| compound | symmetry | method | spontaneous polarisation [μC/cm²] |
|---|---|---|---|
| WMo7O24 | R3 | r²SCAN+U, at 0 K, by one route | 95.2 |
| Bi8WMo2TeO24 | P21 | r²SCAN, at 0 K, by one route | 63.9 |
| K₂BiTi₂NbO₉ | Pmm2, No. 25 | r²SCAN, at 0 K, by one route | 85.5 |
| K₃Bi₃Ti₄V₂O₁₈ | Pm, No. 6 | r²SCAN, at 0 K, by one route | 125.4 |
| Bi₈Fe₅Cr₃O₂₄ | P1, No. 1 | r²SCAN+U, at 0 K, by one route | 94.7 |
| BaPb3Fe2Nb2O12 | Pmn21 | r²SCAN+U, at 0 K, by one route | 52.6 |
| Li₂MnF₄ | Pmmn, No. 59 | r²SCAN+U, at 0 K, by one route | 0 |
| tetragonal TlInSe₂ | I4/mcm, No. 140 | r²SCAN+rVV10, at 0 K, by one route | 0 |
| Cu₂InSbS₄ | Cm, No. 8 | r²SCAN+rVV10, at 0 K, by one route | 29.4 |
| Cu₃Mo₂O₉ | P1̄, No. 2 | r²SCAN+U, at 0 K, by one route | 0 |
| alpha-Pb3V2O8 | C2 | r²SCAN+U, at 0 K, by one route | 22.7 |
| HfTiO₄ | P2₁, No. 4 | r²SCAN, at 0 K, by one route | 56.7 |